Compound  Case  Functional  Remark  log10 of the gas-surface reaction rate per available site (s⁻¹) at a reactant partial pressure of 1 Torr and 100 °C  log10 of the gas-surface reaction rate per available site (s⁻¹) at a reactant partial pressure of 1 Torr and 200 °C  log10 of the gas-surface reaction rate per available site (s⁻¹) at a reactant partial pressure of 1 Torr and 300 °C  log10 of the gas-surface reaction rate per available site (s⁻¹) at a reactant partial pressure of 1 Torr and 400 °C  log10 of the rate constant (s⁻¹) for reaction from the adsorbed state at 100 °C  log10 of the rate constant (s⁻¹) for reaction from the adsorbed state at 200 °C
(101) face of α-cristobalite (SiO2) bearing 4.9 single silanols (≡Si–OH) per square nanometre  reaction O-SiH2(OH)* + H2O → O-SiH(OH)2* + H2 (co-reactant's ligand exchange; following O-H* + SiH2(NEt2)2 → O-SiH2(NEt2)* + HNEt2 and then O-SiH2(NEt2)* + H2O → O-SiH2(OH)* + HNEt2; the grafted Si is bonded to one O of the surface), 1.63 nm² cell  transition-state theory on HSE06-D3(BJ)//r²SCAN+rVV10  r2SCAN+rVV10 missed its lab check on barriers; a higher saddle may lie on the way  -9.3  -7.3  -6.0  -5.1  -7.8  -3.8